DFT results

We ran r2SCAN on the (11-3) Zr5Ge2 surface [C2/c] and found that its E_vac − E_F is 3.7 eV.
When Al32O45 [R32] is calculated with r2SCAN, the formation energy from the elements is -3.2 eV per atom.
We ran r²SCAN+U+rVV10 on NaCu2O4 [I41/a] and found that its net magnetization is 0.1 μ_B/atom.
When Sc8B8N3Cl [P3m1] is calculated with r2SCAN, the crystal density is 3.89 g/cc, the signed distance to the hull of all other phases (positive above) is 37 meV/atom, the E_coh is 6.21 eV per atom and the electronic density of states at the Fermi level N(E_F) is 0.32 per eV per atom.
We ran r2SCAN on the (01-15) Rh2CuGa4 surface [R-3m] and found that its E_vac − E_F is 4.6 eV.
We ran r2SCAN on La3Sb2Se3 [P4/nmm] (without spin polarization) and found that its crystal density is 6.48 g/cc, its E_coh is 4.94 eV per atom and its electronic density of states at the Fermi level N(E_F) is 0.272 per eV per atom.
We ran r2SCAN on LiV3N4 [P63/mmc] and found that its formation energy from the elements is -1.1 eV per atom.
When Li2Ni2B [Immm] is calculated with r2SCAN, the average volume per atom is 11 Å³/atom.
We ran a learned potential, on a structure that the potential relaxed and DFT didn't on Gd4Ge3O12 [I-43d] and found that its mean atomic volume of the structure optimised with a machine-learned potential and not with DFT is 13.64 Å³/atom, its energy of formation ΔE_f from a machine-learned interatomic potential at the geometry optimized with that potential rather than DFT is -2.974 eV per atom and its MLIP energy above competing phases (MLIP-relaxed structure, no DFT relaxation) is 78 meV/atom.
When the (121) orthorhombic perovskite LaScO3 surface is calculated with r2SCAN, the surface formation energy is 1.2 J/m2.
We ran PBEsol on Y16Pt7Ge8 [Pm] and found that its net magnetization is 0.0 μ_B/atom.
When CaB2O4-I is calculated with r²SCAN+U, scaled to measurement, the r²SCAN+U emission energy E_em of Mn²⁺ is 2.33 eV.
When VO2F [Pcca] is calculated with r²SCAN+rVV10, the net magnetization is 0.0 μ_B/atom.
We ran HSE06+D3 on CaHg2Cd2O4(OH)Cl [C2/m] and found that its net magnetization is 0.0 μ_B/atom.
When ScCoRuSi [F-43m] is calculated with r2SCAN, the formation energy from the elements is -0.6 eV per atom.
When the (010) RbInW2O8 surface [C2/c] is calculated with r2SCAN, the semi-local DFT ionization potential (IP) is 7.36 eV and the semilocal EA is 3.76 eV.